Within ωB97M-V/SMD//B3LYP-D4, H3PO4 attack on a GaCl2(H2O)-OGa(OH)2(H2O) cluster representing Ga2O3 with Ga–O bond rupture in aqueous medium (1 M etchant, 3 more waters treated explicitly, bond from the metal to the incoming group forms first) (remark: this method missed its lab check; the change with temperature is unreliable; a structure keeps a stray imaginary mode; the metal has fewer neighbors than in many solids, so may react far more easily than its film; the metal may hold too few waters; ωB97M-V's barriers on metals are below measured ones; forms with a further bridge, which can be much lower, were left out) is found to have a Gibbs energy barrier at 80 °C (largest rise from the reactants or any minimum reached first) of 35.5 kJ/mol, a log10 of the Eyring rate per bond in s⁻¹ (80 °C, 1 mol/L of etchant) of 7.6, a Gibbs energy barrier at 160 °C (largest rise from the reactants or any minimum reached first) of 37.3 kJ/mol and a log10 of the Eyring rate per bond in s⁻¹ (160 °C, 1 mol/L of etchant) of 8.5.